Computed values

In the lab, WC (P-6m2) shows a mean surface energy of 2.8 J/m². DFT-PBEsol gives the (21-30) surface of hexagonal WC [P-6m2] a surface formation energy of 4.23 J/m2.

r²SCAN+rVV10 predicts that a neutral Se monovacancy in monoclinic Cu2CdSiTe2Se2 [C2] has a vacancy-induced change in total magnetic moment of 0.00 μ_B.

r²SCAN+rVV10 predicts that the (100) monoclinic TiTe5 surface [P2/m] has a surface formation energy of 0.17 J/m2.

DFT (r2SCAN) gives Tc2Ge [I4/mmm] a ΔH_f of -0.11 eV per atom.